Simulation summary

## Bh CoPt
PBEsol results
magnetic moment: 1.10 μB/atom
measured: CoPt (L1_0, P4/mmm): saturation moment per atom 0.95 μB (sample only partially ordered, neutron diffraction)

## CoRh(110) slab (P4/mmm, no. 123), 3.8 Å film
PBE results
remark: doubtful
magnetic moment: 0.96 μB/atom

## Mn2RuGe(100) slab (Ama2, no. 40), 6.1 Å film
PBE results
magnetic moment: 1.38 μB/atom

## Fe3Co(010) slab (Cmmm, no. 65), 4.0 Å film
PBEsol results
magnetic moment: 2.48 μB/atom

## CuCdSn2O6 (R3, no. 146)
HSE06 results
magnetic moment: 0.10 μB/atom

## rutile MnO2(100) slab, 4.5 Å film
PBE results
remark: not the ground state
magnetic moment: 1.00 μB/atom

## MnAsS3, atomically thin sheet
PBEsol results
remark: not the ground state
magnetic moment: 0.40 μB/atom

## RhCo2(10-10) slab (P-3m1, no. 164), 4.5 Å film
PBEsol results
magnetic moment: 1.49 μB/atom